First-principles data

Compound & Symmetry & System & Method & Remark & Result \\
\hline
4H-carborundum & - & gallium–hydrogen complex (Ga(Si)–Hᵢ), on the quasi-cubic site of Si, net spin 1 μB at charge -1 and 0 μB at charge -2 & HISS + one-dimensional multiphonon theory with HSE06 coupling & one charge is never the lowest (negative U); the pair isn't bound at some charges; such values missed their lab check badly, and real capture can be far faster & direct multiphonon-emission cross section for conduction-band electron capture at 300 K, q = -1 2.7e-18 cm² \\
monoclinic HfO2 & P21/c & Al on Hf's site next to a vacancy of O, on the O site with 3 Hf neighbours at a mean 2.08 Å, net spin 1 μB at charge 0 and 0 μB at charge -1, in a metastable form at charge -1 & HSE06 + one-dimensional multiphonon theory & such values missed their lab check badly, and real capture can be far faster & direct multiphonon-emission cross section for conduction-band electron capture at 300 K, q = 0 5.5e-15 cm²; direct multiphonon-emission cross section for conduction-band electron capture at 150 K, q = 0 9e-15 cm²; direct multiphonon-emission cross section for conduction-band electron capture at 450 K, q = 0 4e-15 cm²; electron capture coefficient Cn at 300 K by direct multiphonon capture, initial charge state 0 5.2e-08 cm³/s; activation energy of the electron capture cross-section near 300 K, charge state 0 -0.02 eV \\
elemental silicon (Si) & - & platinum–fluorine complex (Pt(Si)–Fᵢ), net spin 1 μB at charge 0 and 0 μB at charge -1, in a metastable form at charge -1 & HSE06 + one-dimensional multiphonon theory & from an extrapolated curve; such values missed their lab check badly, and real capture can be far faster & direct multiphonon-emission cross section for conduction-band electron capture at 300 K, q = 0 1.8e-15 cm²; direct multiphonon-emission cross section for conduction-band electron capture at 150 K, q = 0 3.2e-15 cm²; direct multiphonon-emission cross section for conduction-band electron capture at 450 K, q = 0 1.3e-15 cm²; electron capture coefficient Cn at 300 K by direct multiphonon capture, initial charge state 0 3.8e-08 cm³/s; activation energy of the electron capture cross-section near 300 K, charge state 0 -0.02 eV \\